First-principles data

formula; method; result
chemisorbed O on 1 ML Re/Ir(111) strained by -3.5%; the mean of r²SCAN and BEEF-vdW; "adsorption energy E_ads of O at 1/4 monolayer -3.09 eV; energy of adsorption of additional oxygen from 1/4 up to 1/2 monolayer coverage -2.99 eV; energy change on swapping the surface and subsurface layers under oxygen 0.32 eV atom⁻¹"
oxygen on a monolayer of Re on Mo(110); the mean of r²SCAN and BEEF-vdW; "adsorption energy E_ads of O at 1/4 monolayer -3.39 eV; energy change on swapping the surface and subsurface layers under oxygen -0.27 eV atom⁻¹"
O-covered Re(0001) under a strain of +2%; r²SCAN (VASP, free layers: 3, k points: 12, layers: 7); "adsorption energy E_ads of O at 1/4 monolayer -3.89 eV; energy of adsorption of additional oxygen from 1/4 up to 1/2 monolayer coverage -3.78 eV"
oxygen on a monolayer of Al on W(110); HSE06 (our DFT code); "adsorption energy E_ads of O at 1/4 monolayer -4.86 eV; energy of adsorption of additional oxygen from 1/4 up to 1/2 monolayer coverage -3.84 eV; change in work function at a coverage of 1/4 monolayer 0.12 eV"
O on V(110); HSE06 (VASP, free layers: 2, layers: 4); "adsorption energy E_ads of O at 1/4 monolayer -5.39 eV; change in work function at a coverage of 1/4 monolayer -0.36 eV"
oxygen on a monolayer of Re on Ru on Re(0001) at -1% strain; r²SCAN (VASP, four layers); "adsorption energy E_ads of O at 1/4 monolayer -3.64 eV; ω_⊥ of adsorbed O at θ = 1/4 ML 551 cm-1"
chemisorbed O on 1 ML Re/Pt(111) strained by -3.7%; r²SCAN (VASP, free layers: 2, k points: 12, layers: 4, spin orbit: False); "adsorption energy E_ads of O at 1/4 monolayer -3.25 eV; ω_⊥ of adsorbed O at θ = 1/4 ML 572 cm-1"
O-covered Hf(0001) under a strain of -3%; r²SCAN (VASP, free layers: 2, k points: 12, layers: 4); "adsorption energy E_ads of O at 1/4 monolayer -6.41 eV; energy of adsorption of additional oxygen from 1/4 up to 1/2 monolayer coverage -6.16 eV; E_ads(O) from 1/2 to 1 ML -5.35 eV"
oxygen on Sc(0001) at +3% strain; r²SCAN (our DFT code, four layers); adsorption energy E_ads of O at 1/4 monolayer -6.93 eV
O* on the Mo(110)-supported V monolayer with -2% applied strain; the mean of r²SCAN and BEEF-vdW; "adsorption energy E_ads of O at 1/4 monolayer -5.34 eV; ω_⊥ of adsorbed O at θ = 1/4 ML 479 cm-1; energy change on swapping the surface and subsurface layers under oxygen 0.37 eV atom⁻¹"
O on Cu–Rh–Cu(111) under +2.7% strain; r²SCAN (our DFT code, free layers: 2, k points: 12, layers: 4); "adsorption energy E_ads of O at 1/4 monolayer -2.11 eV; energy of adsorption of additional oxygen from 1/4 up to 1/2 monolayer coverage -0.67 eV"
oxygen on a monolayer of Tc on Cu on Tc(0001); r²SCAN (VASP, four layers); "adsorption energy E_ads of O at 1/4 monolayer -4.00 eV; change in work function at a coverage of 1/4 monolayer -0.09 eV"
O on Rh–Ir–Rh(111) under -2% strain; BEEF-vdW (VASP, free layers: 2, k points: 12, layers: 4); "adsorption energy E_ads of O at 1/4 monolayer -1.80 eV; ω_⊥ of adsorbed O at θ = 1/4 ML 480 cm-1"
chemisorbed O on 1 ML Co/Rh(111) strained by -4%; r²SCAN (our DFT code); adsorption energy E_ads of O at 1/4 monolayer -2.92 eV
chemisorbed O on 1 ML Tc/Pt(111) strained by -3%; r²SCAN (our DFT code, four layers); "adsorption energy E_ads of O at 1/4 monolayer -3.67 eV; ω_⊥ of adsorbed O at θ = 1/4 ML 513 cm-1"
O-covered Ir(111) under a strain of +6.5%; HSE06 (our DFT code, free layers: 2, k points: 12, layers: 4); "adsorption energy E_ads of O at 1/4 monolayer -2.69 eV; change in work function at a coverage of 1/4 monolayer 0.12 eV"
oxygen on Fe_ML/Cu(111); BEEF-vdW (VASP, free layers: 2, k points: 12, layers: 4); "adsorption energy E_ads of O at 1/4 monolayer -3.10 eV; ω_⊥ of adsorbed O at θ = 1/4 ML 468 cm-1"
chemisorbed O on 1 ML Rh/Os(0001) strained by +1.6%; r²SCAN (our DFT code, free layers: 2, k points: 12, layers: 4); "adsorption energy E_ads of O at 1/4 monolayer -2.00 eV; change in work function at a coverage of 1/4 monolayer 0.92 eV"
oxygen on a monolayer of Ru on Ir(111) at +7.5% strain; the mean of r²SCAN and BEEF-vdW; "adsorption energy E_ads of O at 1/4 monolayer -3.37 eV; energy of adsorption of additional oxygen from 1/4 up to 1/2 monolayer coverage -2.59 eV; change in work function at a coverage of 1/4 monolayer 0.27 eV; ω_⊥ of adsorbed O at θ = 1/4 ML 411 cm-1; energy change on swapping the surface and subsurface layers under oxygen 0.18 eV atom⁻¹"
chemisorbed O on 1 ML Tc/Pd(111) strained by +1.7%; r²SCAN (VASP, free layers: 2, k points: 12, layers: 4); "adsorption energy E_ads of O at 1/4 monolayer -4.22 eV; energy of adsorption of additional oxygen from 1/4 up to 1/2 monolayer coverage -3.70 eV"
O-covered Pd(111) under a strain of +10%; HSE06 (our DFT code, free layers: 2, k points: 12, layers: 4); "adsorption energy E_ads of O at 1/4 monolayer -0.95 eV; change in work function at a coverage of 1/4 monolayer 0.76 eV"
oxygen adsorbed on a Sc bilayer on Zr(0001); BEEF-vdW (Quantum ESPRESSO, free layers: 2, k points: 12, layers: 4); adsorption energy E_ads of O at 1/4 monolayer -6.23 eV
-4.9%-strained Re/Ir/Pd(111) surface (one Re layer) with adsorbed oxygen; PET-MAD (a learned potential); "adsorption energy E_ads of O at 1/4 monolayer -3.74 eV; energy of adsorption of additional oxygen from 1/4 up to 1/2 monolayer coverage -3.82 eV; E_ads(O) from 1/2 to 1 ML -3.48 eV; ω_⊥ of adsorbed O at θ = 1/4 ML 555 cm-1"
O on Ta–Ir–Ta(110) under -2% strain; r²SCAN (VASP, free layers: 3, k points: 12, layers: 6); "adsorption energy E_ads of O at 1/4 monolayer -5.28 eV; energy of adsorption of additional oxygen from 1/4 up to 1/2 monolayer coverage -5.22 eV; E_ads(O) from 1/2 to 1 ML -4.08 eV"